DFT results

formula; symmetry; method; bulk modulus [GPa]
monoclinic Zn2MgSe3; No. 9; DFT-r2SCAN; 59
La2CoC4; Ibam; DFT-r2SCAN; 114